Simulation summary

MnVCl6 in C2 by r²SCAN+U => total magnetic moment per atom 0.8 μ_B/atom